compound	space group	case	theory	remark	result
zinc blende BN	-	Ti incorporated on the B sublattice, charge +1, no free-carrier scattering, 1e20 defects/cm³, 300 K, relaxation-time approximation	HSE06 (partly with r2SCAN force constants) + T-matrix and Boltzmann transport	the same calculation in r2SCAN missed its lab check on dopants that give free carriers; the defect's scattering is probably a little low; from a small supercell, whose images affect the defect strongly	phonon frequency at 50% cumulative lattice thermal conductivity 11 THz; phonon mean-free-path threshold below which 50% of heat conduction occurs 96 nm
4H-SiC	-	4H polytype, 300 K, relaxation-time approximation	PBEsol (partly with r2SCAN force constants) + Boltzmann transport (3- and 4-phonon and isotope scattering)	-	phonon frequency at 10% cumulative lattice thermal conductivity 1.5 THz; phonon frequency at 50% cumulative lattice thermal conductivity 4.7 THz; phonon frequency at 90% cumulative lattice thermal conductivity 10 THz
c-In2O3	-	Fe interstitial, charge +3, 5 unpaired electrons, no free-carrier scattering, 1e20 defects/cm³, 300 K, relaxation-time approximation	HSE06 (partly with r2SCAN force constants) + T-matrix and Boltzmann transport	the same calculation in r2SCAN missed its lab check on dopants that give free carriers; the defect's scattering is probably a little low; leaves out scattering by the defect's spin or reorientation	phonon frequency at 50% cumulative lattice thermal conductivity 1.2 THz; phonon mean-free-path threshold below which 50% of heat conduction occurs 75 nm
zinc blende BP	No. 216	Ti incorporated on the B sublattice, charge +1, Ti relaxed off the site, no free-carrier scattering, 1e20 defects/cm³, 300 K, relaxation-time approximation	HSE06 (partly with r2SCAN force constants) + T-matrix and Boltzmann transport	the same calculation in r2SCAN missed its lab check on dopants that give free carriers; from a small supercell, whose images affect the defect strongly	phonon frequency at 50% cumulative lattice thermal conductivity 2.7 THz; phonon mean-free-path threshold below which 50% of heat conduction occurs 970 nm
hexagonal GaN	-	nitrogen monovacancy (V_N), charge +1, no free-carrier scattering, 1e20 defects/cm³, 300 K, relaxation-time approximation	HSE06 (partly with r2SCAN force constants) + T-matrix and Boltzmann transport	the same calculation in r2SCAN missed its lab check on dopants that give free carriers; the defect's scattering is probably a little low; a lower structure may have been missed; this charge state may not be the stable one	phonon frequency at 50% cumulative lattice thermal conductivity 1.7 THz; phonon mean-free-path threshold below which 50% of heat conduction occurs 1100 nm
alpha-Al2O3	-	F incorporated on the O sublattice, charge +1, no free-carrier scattering, 1e20 defects/cm³, 300 K, relaxation-time approximation	r2SCAN + T-matrix and Boltzmann transport	this method missed its lab check on dopants that give free carriers; the defect's scattering is probably a little low	phonon frequency at 50% cumulative lattice thermal conductivity 4.7 THz; phonon mean-free-path threshold below which 50% of heat conduction occurs 57 nm
rutile SnO2	-	As incorporated on the Sn sublattice, charge +1, no free-carrier scattering, 1e20 defects/cm³, 300 K, relaxation-time approximation	PBEsol (partly with r2SCAN force constants) + T-matrix and Boltzmann transport	the same calculation in r2SCAN missed its lab check on dopants that give free carriers; the defect's scattering is probably a little low	phonon frequency at 50% cumulative lattice thermal conductivity 2.7 THz; phonon mean-free-path threshold below which 50% of heat conduction occurs 69 nm
rock salt MgO	-	F interstitial, charge -1, no free-carrier scattering, 1e20 defects/cm³, 300 K, relaxation-time approximation	PBEsol (partly with r2SCAN force constants) + T-matrix and Boltzmann transport	the same calculation in r2SCAN missed its lab check on dopants that give free carriers; the defect's scattering is probably a little low; may not be converged in the phonon mesh	phonon frequency at 50% cumulative lattice thermal conductivity 6.6 THz; phonon mean-free-path threshold below which 50% of heat conduction occurs 24 nm